DFT results

| crystal | space group | case | functional | result |
|---|---|---|---|---|
| OsPV | Pnma | non-spin-polarized | r²SCAN | shear modulus 88 GPa; Young's modulus 238 GPa |
| AgO3P | P4_122 | - | PBE | density 2.41 g/cm³; cohesive energy 4.59 eV/atom |